DFT results

- SrCa2Si6 (C2/m): r2SCAN D(E<sub>F</sub>) 0.16 per eV per atom
- K<sub>3</sub>NdV<sub>2</sub>O<sub>8</sub> (P2<sub>1</sub>/m): r2SCAN nearest-neighbour bond length d(V–O) 1.67 angstrom, nearest-neighbour bond length d(Nd–O) 2.35 angstrom, nearest-neighbour bond length d(K–O) 2.58 angstrom
- CsGdMnSe<sub>3</sub> (Cmcm): r²SCAN+rVV10 effective mass of electrons along the crystallographic c axis 2.1 m₀, electron effective mass along [100] 2.7 m₀, electron effective mass along b 24 m₀
- Sr3ZnSn2 (Pnma): r2SCAN main component V<sub>zz</sub> of the EFG tensor at Zn 8.46 ×10²¹ V/m², electric field gradient asymmetry η at the zinc nucleus 0.07, size of the Zn NMR quadrupolar coupling C<sub>Q</sub> 25.0 MHz, highest-frequency Zn NQR line 7.48 MHz